compound  system  theory  minimum bond length from adsorbed-species carbon to surface aluminum [Å]
atomic C adsorbed on Al-terminated γ-TiAl(110) precovered with 17.5 Al per nm²  1.37 nm² cell  rev-vdW-DF2  1.95